an N dangling bond (backed by two Si) with added OH near the interface of nitrided SiO2 on Si(001), 2.0 Å into the amorphous SiO2 from interface 2 by HSE06 (remark: one site in one model; the site was built around H, so may be tight; a lower structure may be missing; not checked against measurements) => dissociation energy into the defect plus a free OH radical (positive if bound), charge 0 conserved 2.52 eV, Eb (positive = bound) vs. free OH radical, EF = E_VBM of Si 2.29 eV, passivation energy relative to a free OH radical (positive for binding), mid-gap Fermi level in Si 1.72 eV, energy released on binding a free OH radical, Fermi level at the conduction band minimum of Si 1.16 eV
amorphous In-Ga oxide (In:Ga = 3:1), In atom (with a share of the trapped electrons; neighbours O at 2.03, 2.17 and 2.18 Å; nearest metal In at 3.10 Å; 1.5 Å from the defect) at an O vacancy (charge 0; the missing O was bonded to 4 In; nearest metals In at 1.5 Å, In at 2.2 Å, In at 2.2 Å, In at 2.5 Å and In at 3.7 Å) by r2SCAN ΔSCF (remark: not checked against measurements; a learned potential made the glass) => XPS chemical shift ΔEb of the In 3d level relative to its mean in the defect-free film 0.01 eV
solid Cr(C9H12O3)(CO)3 (C9H12O3 has SMILES COc1cc(OC)cc(OC)c1), molecular crystal, space group R3c, Z = 2 in the primitive cell by r2SCAN+rVV10//rev-vdW-DF2 (remark: the same calculation in rev-vdW-DF2 missed its lab check on differences between like compounds) => E_sub (no ZPE or thermal corrections) 146.0 kJ/mol, Δ_subH at 298 K 139.2 kJ/mol
monoclinic HfO2(001) on amorphous SiO2, O vacancy (charge 0; 3.5 Å into the monoclinic HfO2 from the interface; nearest its centre are Hf at 2.0 Å, Hf at 2.0 Å and Hf at 2.1 Å) in a stack by PBEsol on HSE06 geometries (remark: atoms' shifts narrowly missed their lab check; one small model of the interface) => change in initial-state O 1s binding energy caused by the defect at one atom 3.6 Å from its centre 0.04 eV, initial-state ΔBE(Hf 4f) due to the defect (avg. of 2 atoms, 3.7 Å from defect center) 0.02 eV
monoclinic HfO2 (space group P2_1/c, #14), nearest-neighbor Al_Hf–Nb_Hf pair, ground-state configuration in each charge state by HSE06 (remark: not checked against measurements) => relaxation volume ΔV_rel of the -1 charge state, Fermi energy at the valence band edge -6.0 Å^3, relaxation volume (charge state -1, electron reservoir at the CBM) -6.0 Å^3
transition state of the gas-phase protolysis Ni(EtCp)2 + N2H4 → Ni(NH2NH)(EtCp) + EtCpH, singlet path; EtCpH: 1-ethylcyclopentadiene by ωB97X-D3(BJ) => interatomic distance R(H-C) of the incipient bond 1.25 Å, Mayer bond order of the forming H-C bond 0.66
LaCl3 (bulk) (space group P63/m), etch reaction LaCl3(s) + 2 NH3(g) → LaCl(NH2)2(g) + 2 HCl(g) by r2SCAN+rVV10 => overall reaction energy, normalized per atom removed 6.42 eV
4H-SiC (space group P6_3mc, #186), nearest-neighbor Sc_Si–H_i pair, Si site with quasi-cubic stacking, spin magnetic moments of 1 μB in the -1 charge state and 0 μB in the -2 charge state, with the -1 state in a metastable atomic configuration by HSE06 (remark: one charge is never the lowest (negative U); such values missed their lab check) => emission FWHM at 0 K for electron capture in charge state -1 0.51 eV, spectral width of the emission at T = 0 K (h⁺ capture, initial q = -2) 0.33 eV
Si, nearest-neighbor S_Si–H_i pair, charge 0, spin 1/2, about C3v symmetry, nucleus: Si with 4 Si at 2.35 to 2.37 Å, 3.81 Å from the atom with the most spin, mean of 6 alike by DD-PBE0 on HSE06 geometries (remark: the cell is far too small for this state; the isotropic part lacks core polarization) => ²⁹Si isotropic hf coupling (Axx + Ayy + Azz)/3 -21.8 MHz, anisotropic ²⁹Si hyperfine constant b (A∥ = a + 2b) -0.97 MHz
adsorbed C atom on NiSi(010) with mixed Ni–Si termination, b < a < c setting, C coverage 1.7 nm⁻², lowest-energy site by BEEF-vdW on rescaled rev-vdW-DF2 geometries (remark: the same calculation in rev-vdW-DF2 missed its lab check on pure metals) => Ead for CH4(g) → C(ad) + 2 H2(g) (Ead < 0 exothermic) 1.82 eV
C vacancy near the SiO2/4H-SiC(1-100) interface, 3.7 Å past interface 1 into 4H-SiC, position bonded to 4 silicon atoms by HISS (remark: one site in one model; shallow levels aren't counted) => lowest-formation-energy charge state with the Fermi level at the valence band edge of 4H-SiC 2 e, stable defect charge in the n-type limit (EF = E_CBM) of 4H-SiC -2 e
the aqueous cleavage of the Si-N bond of SiF3-NHSi(OH)3 (a cluster model of silicon nitride) by F⁻, 3 further explicit waters, etchant at 1 mol/L, an alternative to the lowest path found, associative path by PBE0-D3(BJ)/SMD//B3LYP-D4 (remark: this method missed its lab check; ωB97M-V's Si-N barriers are far below those from measured etch rates) => Δ‡G at 25 °C (greatest increase from the reactants or any preceding local minimum) 62.0 kJ/mol
rhombohedral LaAlO3, point defect B_La by HSE06 => lowest stable net charge -2 e
m-ZrO2, point defect Ru_Zr, charge +2, spin 1, about C1 symmetry, nucleus: Ru with 7 O at 1.84 to 2.15 Å, part of the defect and with the most spin by HSE06 (remark: the ground state is unsure) => Voronoi spin population of the atom 1.380 electrons, local s-channel spin population (PAW-sphere projection) 0.006 electrons, p contribution to the site's PAW-sphere spin magnetisation 0.010 electrons, integrated d spin density inside the atomic PAW sphere 1.345 electrons
clean (110) surface of InP, S atom (in SH; bonded to H, and to In of the surface) of the adsorbed product of the step H2S → SH* + H* (H2S dissociates at a bond to H), surface concentration Γ = 0.68 nm⁻² by r2SCAN ΔSCF on r2SCAN+rVV10 geometries (remark: its lab check passed, but had no case like this; the product may have lower forms) => EB(S 2p3/2) (adsorbate-free surface E_vac = 0, calibrated to one experimental line) 166.09 eV
the gas-phase reaction W(C6H6)2 → W(C6H6) + C6H6 by a collision-limit estimate on PBE0-D3(BJ) (remark: not checked against measurements; a ground state's spin is unsure) => log10 of the upper limit to the high-pressure-limit rate constant (s⁻¹) at 200 °C -23.2
hydroxylated hexagonal La2O3(0001), with 10.0 OH per nm², F atom (bonded to La of the surface; accepting 3 H bonds from O) of reacted HF (split into F (on La) and H (on O)), coverage 0.83 per nm² by r2SCAN+rVV10 (remark: one of several forms of this termination; the surface is metastable, as it has a lower form; other products may be lower) => F–La bond length to the surface 2.48 Å, shortest H···acceptor distance among hydrogen bonds accepted from O 1.57 Å, vertical offset Δz from the highest non-H atom of the pre-adsorption surface 0.7 Å
bare (0001) face of Ru, one impact of a neutral 25 eV Ar atom, normal impact, in-plane distance from the aim point 0.77 Å for outermost-layer Ru and 1.30 Å for Ru at depth 2.0 Å, sample at 0 K, depths referenced to the topmost host atom, negative outward by r2SCAN molecular dynamics (remark: one trajectory, not a mean) => change in potential energy ΔU at t = 37.7 fs 7.72 eV, change in potential energy ΔU at t = 48.3 fs 9.73 eV, change in potential energy ΔU at t = 67 fs 6.58 eV, change in potential energy ΔU at t = 75.8 fs 7.87 eV, change in potential energy ΔU at t = 84.5 fs 8.78 eV, change in potential energy ΔU at t = 102 fs 9.32 eV
β-Si3N4, point defect Ta_i, overall spin moment 2 μB when the defect charge is +1, 1 μB when it is 0 by DD-r2SCAN (remark: such values missed their lab check) => emission FWHM at 0 K for electron capture in charge state +1 0.52 eV, spectral width of the emission at T = 0 K (h⁺ capture, initial q = 0) 0.56 eV
amorphous InGaZnO4 network, reaction In-O + H2S → In-SH + H-O of one molecule with one In-O bond, one typical site with d(In–O) = 2.19 Å, CN(attacked In) = 6 O, CN(leaving O) = 4 In, ∠In–O–In = 108°, 112° and 139° to this bond by transition-state theory on r2SCAN+rVV10 (remark: not checked against measurements; a learned potential made the glass; other bonds change too; the search is unsure in glasses with a metal; the attacked bond doesn't fully break; no tunnelling or back reaction) => log10 of the rate constant in s⁻¹ from the pre-reaction complex at 400 °C 10.9, common logarithm of the rate per bond in s⁻¹ at sorption equilibrium with 1 bar of gas at 400 °C -16.2, log10 of the rate constant in s⁻¹ from the pre-reaction complex at 900 °C 11.9, common logarithm of the rate per bond in s⁻¹ at sorption equilibrium with 1 bar of gas at 900 °C -7.4
alpha-Al2O3, nearest-neighbor Y_Al–Zn_Al pair, charge +1, spin 1, about C1 symmetry, nucleus: Y with 8 O at 2.07 to 3.03 Å, part of the defect, 3.09 Å from the atom with the most spin by r2SCAN on HSE06 geometries (remark: the isotropic part lacks core polarization) => ⁸⁹Y Fermi contact coupling a_iso -5.62 MHz, Y-89 axial HFCC b (A∥ = a_iso + 2b) -1.86 MHz
ordered Mg0.75Cd0.25Te (space group P-43m, #215), point defect Li_Mg, alloy with ordered site occupancies by r2SCAN+rVV10 with HSE06 band edges + a polaron self-interaction correction (remark: spin-orbit coupling matters here, and is left out; a charge may not be stable; the host's gap may be too narrow; this method missed its lab check) => acceptor level (0/-1) above Ev 0.58 eV, acceptor level (0/-1) below Ec 2.18 eV
wurtzite AlN (space group P63mc), Li on Al's site next to Si on Al's site, charge -1, C1 symmetry, local vibrational mode: the only one, mainly a stretch of N-Si by HSE06 at r2SCAN's lattice (remark: may lie within the host's longitudinal optical band) => harmonic vibrational wavenumber 937 cm-1
amorphous Zr2Al2O7 network, reaction Zr-O + HBr → Zr-Br + H-O of one molecule with one Zr-O bond, at one typical 2.19 Å bond of the attacked ZrO7 unit, leaving-group O attached to 1 Al and 3 Zr, its other bonds at 101°, 105° and 114° to this one by PBE0-D3(BJ) on r2SCAN+rVV10 geometries (remark: the same calculation in r2SCAN+rVV10 missed its lab check on reaction energies; a learned potential made the glass; other bonds change too; the search is unsure in glasses with a metal; the attacked bond doesn't fully break) => net reaction energy E_rxn (reference: molecule in vacuum and empty glass matrix, negative values favorable) 2.81 eV
Ti2AlN (space group P63/mmc), Ga migration by the vacancy mechanism, on Al's site, paired with a vacancy of Al by PBEsol on r2SCAN geometries (remark: the same calculation in r2SCAN missed its lab check) => diffusion activation energy at constant vacancy concentration 0.70 eV
interstitial O near the interface of amorphous Al2O3 on amorphous In3GaZn2O8, 2.3 Å into the amorphous Al2O3 from interface 1, bonded to 2 O at charge +2, bonded to 1 Al + 1 In + 1 Zn at charge -2 by r2SCAN (remark: one site in one model; one charge is only metastable; the glass itself may hold the carrier; the defect moves or rebonds away from this site; its depth differs with its charge; the same calculation in HSE06 missed its lab check) => ε(+1/0) − E_VBM, a-In3GaZn2O8 0.15 eV
Lu-doped polar orthorhombic HfO2 (Pca2₁) with Lu on 6.25% of cation sites and charge-compensating vacancies on 1.56% of O sites, (111) film, +2% biaxial strain, Hf30Lu2O63 SQS cell, homogeneous polarization switching via the tetragonal phase by r2SCAN+rVV10 (remark: this method missed its lab check; real films switch at far lower fields) => intrinsic switching field from the maximum slope of the energy path, forward 10.8 MV/cm, Ec (intrinsic, max. path slope, backward) 11.4 MV/cm
Pt (space group Fm-3m), Mg on Pt's site at the top of the slip by 1/6[11-2] on (111) by r2SCAN (remark: not checked against measurements) => segregation energy at the site closest to the fault plane (negative = bound) 0.000 eV, E_seg at the most stable site near the fault, negative for binding -0.073 eV, change in fault energy per 1% of sites, estimated for a dilute random solid solution -5.5 mJ/m²
SiH2Cl2 on clean tetragonal SrTiO3(001) with an outermost SrO layer, adsorbed as the whole molecule, 0.83 per square nanometre by RPBE-D3//r2SCAN+rVV10 (remark: not checked against measurements; the real surface's reconstruction is left out; a bond of the surface opens) => energy of adsorption, negative when adsorption is favorable -2.90 eV
amorphous indium gallium zinc oxide with an atomic ratio of In:Ga:Zn = 1:4:1, Ga atom (bonded to 5 O; 3.34 Å from the defect) at an O vacancy holding one H (charge -1; as H on metal; the missing O was bonded to 1 In and 2 Ga; nearest metals In at 1.8 Å, Ga at 1.8 Å, Ga at 2.4 Å, Ga at 3.2 Å and Ga at 3.3 Å) by HSE06 on r2SCAN geometries (remark: such values missed their lab check; a learned potential made the glass; metals trap two of the electrons, and in HSE06 such forms are almost never as stable as charge +1; the sign means little, as η is near 1) => ⁷¹Ga NMR quadrupolar coupling parameter C_Q -4.7 MHz
the second transition state in the aqueous cleavage of the Si-H bond of Si(OSiH3)(SiH3)2-H (a cluster model of silicon's native oxide) by water (helped by NH3), 3 further explicit waters, etchant at 1 mol/L, associative path; at this point: Si-H breaks and H transfer by ωB97M-V/SMD//B3LYP-D4 => WBI of the Si–H bond to the leaving group 0.20, IAO-derived charge of the silicon center 0.98 e, IAO atomic charge on the departing H atom -0.32 e
GaP (space group F-43m), interstitial Ni at the P core of the Lomer edge dislocation, Burgers vector 1/2⟨110⟩, line along ⟨110⟩, glide plane (001), core structure: 5/7 ring, one defect per 15.4 Å of line by r2SCAN (remark: the crystal between the cell's cores is strongly sheared) => d_min(Ni–X) in bulk, X = any neighboring atom, charge state 0 2.26 Å, Löwdin partial charge of Ni in the bulk for the 0 charge state 0.52 e, ΔV_rel (bulk, q = 0) 6.0 Å^3